DFT results

| compound | space group | system | theory | remark | formation energy [eV per atom] |
|---|---|---|---|---|---|
| Au2CaSi2 | I4/mmm, tetragonal | - | OFR2 | doubtful: it includes the strain energy of another functional's geometry | -0.49 |
| NbPdSe | P2_13, cubic | - | MACE-MPA-0 (machine-learned potential) | - | -0.17 |
| Ti5W | P6/mmm | - | PBEsol | - | 0.05 |
| GaIn2PtZr4 | I4mm, tetragonal | - | r2SCAN | - | -0.60 |
| CuPtScZn | F-43m, cubic | - | PBEsol | - | -0.61 |
| Cu3Ti2V2 | P3m1, trigonal | - | PET-MAD-S 1.6 (machine-learned potential) | - | 0.01 |
| CaFeSb2O6 | R3 | - | LAK | doubtful: it includes the strain energy of another functional's geometry | -1.88 |
| La3LiMg3Pt2 | P-62m, hexagonal | - | r2SCAN | - | -0.67 |
| Pt3S3Se5Ta | P3m1, trigonal | - | r²SCAN+D3(BJ) | - | -0.57 |
| Hg2Se3Zn | P-3m1, trigonal | - | r2SCAN | - | -0.23 |
| HfMg3Rh8 | P3m1, trigonal | - | PBEsol | - | -0.37 |
| GaAl3SbPAs2 | Imm2 | Imm2 order with 50% unlike pairs | r²SCAN+D3(BJ) | - | -0.45 |